DFT results

a regular Si-Si bond with added H and F near the interface of SiO2 on Si(001) (model 2) (1.9 Å from interface 1 on the Si side) was studied in r²SCAN (remark: one site in one model; not checked against measurements), where its binding energy (positive if bound) w.r.t. free H and F atoms, total charge 0 before and after equals 7.41 eV, its binding energy (positive if bound) relative to a free H atom and a free F atom (Fermi level at the VBM of Si) equals 7.41 eV, its binding energy (positive if bound) relative to a free H atom and a free F atom (Fermi level at mid-gap of Si) equals 7.41 eV and its binding energy (positive if bound) relative to a free H atom and a free F atom (Fermi level at the CBM of Si) equals 7.41 eV.
an O vacancy with added H and F near the interface of orthorhombic Hf0.5Zr0.5O2(100) on amorphous SiO2 (0.7 Å into the orthorhombic Hf0.5Zr0.5O2 from interface 1) was studied in HSE (remark: one site in one model; a lower state of another sort isn't counted; not checked against measurements), where its binding energy (positive if bound) w.r.t. free H and F atoms, total charge +2 before and after equals 8.09 eV, its binding energy (positive if bound) relative to a free H atom and a free F atom (Fermi level at the VBM of orthorhombic Hf0.5Zr0.5O2) equals 8.09 eV and its binding energy (positive if bound) relative to a free H atom and a free F atom (Fermi level at mid-gap of orthorhombic Hf0.5Zr0.5O2) equals 8.09 eV.